| formula | space group | functional | result |
|---|---|---|---|
| tetragonal Rh4Zn | I4/m | r2SCAN | ω_p 3.18 eV; Fermi velocity v_F (rms) 2.46 ×10⁵ m/s; electrical resistivity times electron MFP 13.6 ×10⁻¹⁶ Ω m²; minimum plasma frequency 3.12 eV; Drude plasma energy (maximum over directions) 3.31 eV; ρλ along the most favorable axis 12.5 ×10⁻¹⁶ Ω m² |
| tetragonal FeAl5 | I4/mcm | r2SCAN | ω_p 2.68 eV; Fermi velocity v_F (rms) 3.78 ×10⁵ m/s; electrical resistivity times electron MFP 27.1 ×10⁻¹⁶ Ω m²; minimum plasma frequency 2.43 eV; Drude plasma energy (maximum over directions) 3.11 eV; ρλ along the most favorable axis 22.6 ×10⁻¹⁶ Ω m² |
| L1₂-ordered Pd3Ag | - | r2SCAN | ω_p 6.09 eV; Fermi velocity v_F (rms) 4.89 ×10⁵ m/s; electrical resistivity times electron MFP 8.00 ×10⁻¹⁶ Ω m²; current spin polarization 4 % |
| MgCoSn4 | I4/mcm | r2SCAN | ω_p 4.48 eV; Fermi velocity v_F (rms) 7.47 ×10⁵ m/s; electrical resistivity times electron MFP 20.4 ×10⁻¹⁶ Ω m²; minimum plasma frequency 3.79 eV; Drude plasma energy (maximum over directions) 5.61 eV; ρλ along the most favorable axis 14.2 ×10⁻¹⁶ Ω m² |
| tetragonal Sr2Au4In2Ga | I4/mmm | r2SCAN | ω_p 5.84 eV; Fermi velocity v_F (rms) 9.42 ×10⁵ m/s; electrical resistivity times electron MFP 14.2 ×10⁻¹⁶ Ω m²; minimum plasma frequency 5.50 eV; Drude plasma energy (maximum over directions) 6.48 eV; ρλ along the most favorable axis 11.8 ×10⁻¹⁶ Ω m² |
| tetragonal Ta3W2Fe | P4/mmm | r2SCAN | ω_p 4.93 eV; Fermi velocity v_F (rms) 5.59 ×10⁵ m/s; electrical resistivity times electron MFP 12.3 ×10⁻¹⁶ Ω m²; minimum plasma frequency 3.95 eV; Drude plasma energy (maximum over directions) 5.35 eV; ρλ along the most favorable axis 10.4 ×10⁻¹⁶ Ω m² |
| tetragonal Pd3AgGa2 | P4/mmm | r2SCAN | ω_p 6.45 eV; Fermi velocity v_F (rms) 8.91 ×10⁵ m/s; electrical resistivity times electron MFP 11.0 ×10⁻¹⁶ Ω m²; minimum plasma frequency 6.34 eV; Drude plasma energy (maximum over directions) 6.50 eV; ρλ along the most favorable axis 10.3 ×10⁻¹⁶ Ω m² |
| tetragonal ZrMnCuSi2 | I-4m2 | r2SCAN | ω_p 1.73 eV; Fermi velocity v_F (rms) 2.38 ×10⁵ m/s; electrical resistivity times electron MFP 44.1 ×10⁻¹⁶ Ω m²; minimum plasma frequency 1.66 eV; Drude plasma energy (maximum over directions) 1.88 eV; ρλ along the most favorable axis 39.2 ×10⁻¹⁶ Ω m² |
| rhombohedral Mg2Ir3Si | R-3m | r2SCAN | ω_p 3.64 eV; Fermi velocity v_F (rms) 3.22 ×10⁵ m/s; electrical resistivity times electron MFP 13.7 ×10⁻¹⁶ Ω m²; minimum plasma frequency 2.95 eV; Drude plasma energy (maximum over directions) 4.74 eV; ρλ along the most favorable axis 9.24 ×10⁻¹⁶ Ω m² |
| RhCu4Zn5 | P4/mmm | r2SCAN | ω_p 6.93 eV; Fermi velocity v_F (rms) 9.55 ×10⁵ m/s; electrical resistivity times electron MFP 10.4 ×10⁻¹⁶ Ω m²; minimum plasma frequency 5.47 eV; Drude plasma energy (maximum over directions) 7.56 eV; ρλ along the most favorable axis 8.84 ×10⁻¹⁶ Ω m² |
| CaFeNiP2 | I-4m2 | r2SCAN | ω_p 1.95 eV; Fermi velocity v_F (rms) 2.54 ×10⁵ m/s; electrical resistivity times electron MFP 36.0 ×10⁻¹⁶ Ω m²; minimum plasma frequency 1.92 eV; Drude plasma energy (maximum over directions) 2.02 eV; ρλ along the most favorable axis 35.7 ×10⁻¹⁶ Ω m² |
| trigonal NbV3Sn2C2 | P3m1 | r2SCAN | ω_p 4.30 eV; Fermi velocity v_F (rms) 4.35 ×10⁵ m/s; electrical resistivity times electron MFP 12.5 ×10⁻¹⁶ Ω m²; minimum plasma frequency 2.49 eV; Drude plasma energy (maximum over directions) 4.96 eV; ρλ along the most favorable axis 9.24 ×10⁻¹⁶ Ω m² |